formula & space group & case & method & mean atomic volume [A^3/atom] \\
\hline
Cs2SeBr6 & Fm-3m & - & DFT-LDA & 31.4 \\
Ge3Sn & P-3m1 & +0.8% biaxial strain in the (0001) plane & r²SCAN & 26.1 \\